DFT results

Task: estimate the PET-OMAD-S (machine-learned potential) result for blue gold (In₂Au) (-0.8% uniaxial strain along [111]) (remark: without LO-TO splitting).
Answer: highest optical phonon frequency at Γ 120 cm⁻¹